DFT results

r2SCAN+rVV10 gives the (001) face of Fe4Si2Zr (space group P42/mnm) (9.2 Å thick film) a D(E) averaged from about 0.2 eV below to about 0.2 eV above E_F of 0.599 states/eV per atom, a spin polarisation of the electronic states near the Fermi level of -33.87 % and a maximum site-projected spin moment of 2.890 μ_B.

optB88-vdW predicts that the (010) face of CuV3 (space group Cmmm) (9.7 Å thick film) has a D(E) averaged from about 0.2 eV below to about 0.2 eV above E_F of 1.130 states/eV per atom.

DFT-LDA predicts that the (001) face of magnesium silicide (space group Pnma) (4.0 Å thick film) has a D(E) averaged from about 0.2 eV below to about 0.2 eV above E_F of 0.176 states/eV per atom.

WC predicts that the (100) surface of Hf2TiCrN4 (space group I-4m2) (10.9 Å film) has a D(E) averaged from about 0.2 eV below to about 0.2 eV above E_F of 0.371 states/eV per atom, a spin polarisation of the electronic states near the Fermi level of 14.38 % and a maximum site-projected spin moment of 3.365 μ_B.

DFT (PBEsol) predicts that the (100) face of ruthenium monoboride (space group Immm) (7.2 Å thick film) has a D(E) averaged from about 0.2 eV below to about 0.2 eV above E_F of 0.619 states/eV per atom.

DFT (PBEsol) gives the (010) face of AgCu6 (space group Immm) (3.5 Å thick film) (remark: doubtful) a D(E) averaged from about 0.2 eV below to about 0.2 eV above E_F of 0.369 states/eV per atom.

EV93 gives the (11-20) face of AuBi2Cu3Sn2 (space group P3m1) (6.4 Å thick film) (remark: doubtful) a D(E) averaged from about 0.2 eV below to about 0.2 eV above E_F of 0.455 states/eV per atom.

HISS predicts that the (100) face of Ir8Rh (space group I4/mmm) (8.1 Å thick film) has a D(E) averaged from about 0.2 eV below to about 0.2 eV above E_F of 0.838 states/eV per atom.

HSE03 predicts that the (110) face of FeRuScZr (space group F-43m) (6.7 Å thick film) has a D(E) averaged from about 0.2 eV below to about 0.2 eV above E_F of 0.487 states/eV per atom, a spin polarisation of the electronic states near the Fermi level of -7.45 % and a maximum site-projected spin moment of 2.746 μ_B.

mBEEF gives YRuSn3 (space group I4mm) a D(E) averaged from about 0.2 eV below to about 0.2 eV above E_F of 0.364 states/eV per atom.

DFT (r2SCAN) predicts that the (101) face of Al2Co3W (space group P4/mmm) (5.3 Å thick film) has a D(E) averaged from about 0.2 eV below to about 0.2 eV above E_F of 0.690 states/eV per atom.

DFT (PBEsol) predicts that Al3V5 (space group I-4m2) has a D(E) averaged from about 0.2 eV below to about 0.2 eV above E_F of 0.719 states/eV per atom, an isotropic shear modulus μ (Hill approximation) of 58.21 GPa, a Young's modulus (Voigt–Reuss–Hill average) of 156.0 GPa, a stiffness matrix element C11 of 188.3 GPa, a stiffness matrix element C12 of 168.9 GPa and a stiffness matrix element C13 of 129.0 GPa.

BEEF-vdW gives the (110) face of Co2FeNi (space group P4mm) (3.5 Å thick film) a D(E) averaged from about 0.2 eV below to about 0.2 eV above E_F of 1.358 states/eV per atom, a spin polarisation of the electronic states near the Fermi level of -71.56 % and a maximum site-projected spin moment of 2.882 μ_B.

DFT (r2SCAN) gives the (110) face of AlY8 (space group I4/mmm) (14.8 Å thick film) a D(E) averaged from about 0.2 eV below to about 0.2 eV above E_F of 1.642 states/eV per atom.

TM predicts that the (11-20) face of B4RuW (space group P-6m2) (8.7 Å thick film) has a D(E) averaged from about 0.2 eV below to about 0.2 eV above E_F of 0.422 states/eV per atom.

DFT (PBEsol) predicts that the (100) face of NbSi2Zr2 (space group P4/mbm) (10.3 Å thick film) has a D(E) averaged from about 0.2 eV below to about 0.2 eV above E_F of 0.856 states/eV per atom.

HISS predicts that the (100) face of CuMg4Rh3 (space group I4/mmm) (10.9 Å thick film) has a D(E) averaged from about 0.2 eV below to about 0.2 eV above E_F of 0.207 states/eV per atom.

optB86b-vdW+SOC predicts that AgCo2Cu (space group I4/mmm) has a D(E) averaged from about 0.2 eV below to about 0.2 eV above E_F of 1.125 states/eV per atom, a maximum site-projected spin moment of 1.736 μ_B and a maximum on-site orbital magnetic moment (absolute value) of 0.109 μ_B.

hybrid DFT (HSE06) predicts that the (001) surface of FeNi2 (space group Cmcm) (7.0 Å film) (remark: doubtful: the cells may be in different spin or electronic states, so their differences needn't come from the stated change) has a D(E) averaged from about 0.2 eV below to about 0.2 eV above E_F of 0.257 states/eV per atom, a spin polarisation of the electronic states near the Fermi level of -6.40 % and a maximum site-projected spin moment of 3.374 μ_B.

r2SCAN+D3(BJ)-ATM gives the (110) surface of Ti5In4Ga (space group P4/mmm) (8.3 Å film) a D(E) averaged from about 0.2 eV below to about 0.2 eV above E_F of 1.092 states/eV per atom.

DFT (r2SCAN) predicts that the (101) face of GeSiZr4 (space group P4/mcc) (6.2 Å thick film) has a D(E) averaged from about 0.2 eV below to about 0.2 eV above E_F of 0.876 states/eV per atom.

DFT (PBEsol) predicts that the (0001) surface of C40 TiSi2 (space group P6222) (10.9 Å film) has a D(E) averaged from about 0.2 eV below to about 0.2 eV above E_F of 0.480 states/eV per atom.

DFT (PBEsol) gives a (010)-oriented slab of AsGeY2 (≈11-Å-thick layer, indices in the ordered crystal's lattice basis) a D(E) averaged from about 0.2 eV below to about 0.2 eV above E_F of 0.480 states/eV per atom.

MS-PBEl gives the (100) face of Mo4TaW (space group Cmmm) (4.5 Å thick film) a D(E) averaged from about 0.2 eV below to about 0.2 eV above E_F of 1.054 states/eV per atom.